PET-OMat-S (machine-learned potential) run on Fe2 Ga1 Ge1 (Fm3̄m) finished: volume = 12.0 Å3/atom
r²SCAN run on Ga1 Hf1 Nb1 Ti1 (P4mm) finished: volume = 17.9 Å3/atom